DFT results

Compound & Symmetry & Method & Remark & Mean electron effective mass [m_e] \\
\hline
Sc$_{2}$Te$_{3}$ (scandium sesquitelluride) & #167 & r²SCAN+D3(BJ) & doubtful & 0.70 \\
SrCaLaTaO$_{6}$ & #8 & OFR2 & - & 0.87 \\
Na$_{3}$HF$_{2}$ & #71 & r²SCAN+D3(BJ) & - & 0.71 \\
Ti4Ir3RhSb4 & P-43m & GGA-PBEsol & - & 0.63 \\
ScPdP & F-43m & MS2 & - & 0.65 \\
Cs$_{2}$Ag$_{2}$ZnHgSe$_{4}$ & #21 & r²SCAN+D3(BJ)-ATM & - & 0.19 \\
Cs$_{3}$K$_{3}$TeS$_{2}$Se$_{3}$ & #146 & LDA & - & 0.41 \\
Ac$_{2}$NSeI & #12 & r²SCAN & - & 0.39 \\
Pb$_{3}$HgSTe$_{3}$ & #6 & r²SCAN-L & - & 0.49 \\
In$_{2}$Al$_{2}$P$_{3}$Sb & #25 & EV93 & - & 0.17 \\
Fr$_{2}$Li$_{3}$Cl$_{5}$ & #12 & GGA-PBEsol & - & 0.38 \\
BaSeWO$_{6}$ & #143 & r²SCAN & - & 1.24 \\
BaPbF$_{6}$ (barium hexafluoroplumbate(IV)) & #148 & LAK & - & 0.77 \\
MgIn2GeN4 & I-42m & AM05 & - & 0.11 \\
Tl$_{2}$MnSnS$_{4}$ & #121 & GGA-PBEsol & - & 0.37 \\
HfZr$_{4}$S$_{10}$ & #12 & rVV10 & doubtful & 0.67 \\
YInSSe & #160 & GGA-PBEsol & - & 0.54 \\
HfSn$_{2}$S$_{5}$Se & #156 & r²SCAN+D3(BJ) & - & 0.51 \\
Al4PAs2Sb & R3m & r²SCAN+D4 & - & 0.33 \\
RbIrS$_{2}$ & #166 & LDA & - & 0.35 \\
W$_{4}$SeS$_{3}$Te$_{4}$ & #8 & SOGGA & doubtful & 0.56 \\
In$_{3}$PAs$_{2}$ & #44 & r²SCAN & - & 0.03 \\
HgCu$_{2}$SiS$_{2}$Se$_{2}$ & #42 & mBJ & - & 0.21 \\
Cd$_{4}$Zn$_{4}$S$_{5}$Se$_{3}$ & #160 & GGA-PBEsol & - & 0.11 \\